First-principles data

| formula | functional | remark | result |
|---|---|---|---|
| isolated Ta adatom on W(100) | transition-state theory on PBEsol with r2SCAN+rVV10's prefactor | the same calculation in r2SCAN+rVV10 missed its lab check on barriers | single-path hopping rate in the most favorable direction at 25 °C 2.1e-18 s⁻¹; single-path hopping rate in the most favorable direction at 100 °C 2.4e-12 s⁻¹; single-path hopping rate in the most favorable direction at 250 °C 1.9e-05 s⁻¹; single-path hopping rate in the most favorable direction at 400 °C 0.13 s⁻¹ |
| single Co adatom on 3% biaxially tensile-strained Rh(111) | transition-state theory on PBEsol | not checked against measurements | single-path hopping rate in the most favorable direction at 25 °C 4.1e+07 s⁻¹; single-path hopping rate in the most favorable direction at 100 °C 4.1e+08 s⁻¹; single-path hopping rate in the most favorable direction at 250 °C 5.6e+09 s⁻¹; single-path hopping rate in the most favorable direction at 400 °C 2.4e+10 s⁻¹ |
| a single Na adatom on Pt(100) | transition-state theory on r2SCAN+rVV10 | this method missed its lab check on barriers | single-path hopping rate in the most favorable direction at 25 °C 3e+09 s⁻¹; single-path hopping rate in the most favorable direction at 100 °C 1.2e+10 s⁻¹; single-path hopping rate in the most favorable direction at 250 °C 5.4e+10 s⁻¹ |
| isolated Ta adatom on Hf(0001) | transition-state theory on r2SCAN+rVV10 with PBEsol's prefactor | this method missed its lab check on barriers; the slab's magnetism may be an artefact | single-path hopping rate in the most favorable direction at 25 °C 6.4e+10 s⁻¹ |
| single Ti adatom on 3% biaxially tensile-strained Ir(111) | transition-state theory on PBEsol with r2SCAN+rVV10's prefactor | not checked against measurements | single-path hopping rate in the most favorable direction at 25 °C 79000 s⁻¹; single-path hopping rate in the most favorable direction at 100 °C 2.7e+06 s⁻¹; single-path hopping rate in the most favorable direction at 250 °C 1.6e+08 s⁻¹; single-path hopping rate in the most favorable direction at 400 °C 1.5e+09 s⁻¹ |
| isolated N adatom on Mo(100) | transition-state theory on PBEsol | the same calculation in r2SCAN+rVV10 missed its lab check on barriers; probably depends on the cell's size | single-path hopping rate in the most favorable direction at 25 °C 3.5e-08 s⁻¹; single-path hopping rate in the most favorable direction at 100 °C 0.00043 s⁻¹; single-path hopping rate in the most favorable direction at 250 °C 20 s⁻¹; single-path hopping rate in the most favorable direction at 400 °C 7600 s⁻¹ |
| one cobalt adatom on a 1×1 commensurate ruthenium overlayer two atomic layers thick on Cu(111) | transition-state theory on PBEsol | not checked against measurements; the adatom is partly embedded, or the surface buckles under it; probably depends on the cell's size; the added element's arrangement is assumed | single-path hopping rate in the most favorable direction at 25 °C 0.014 s⁻¹; single-path hopping rate in the most favorable direction at 100 °C 11 s⁻¹; single-path hopping rate in the most favorable direction at 250 °C 21000 s⁻¹; single-path hopping rate in the most favorable direction at 400 °C 1.4e+06 s⁻¹ |
| isolated Co adatom on Al(111) with 25% Ta in the top layer | transition-state theory on PBEsol with r2SCAN+rVV10's prefactor | not checked against measurements; a lower route may have been missed; a lower site may have been missed; the adatom is metastable, as it's lower once it enters or rearranges the surface; functionals disagree on its spin; the added element's arrangement is assumed | single-path hopping rate in the most favorable direction at 25 °C 0.014 s⁻¹; single-path hopping rate in the most favorable direction at 100 °C 9.4 s⁻¹; single-path hopping rate in the most favorable direction at 250 °C 16000 s⁻¹; single-path hopping rate in the most favorable direction at 400 °C 970000 s⁻¹ |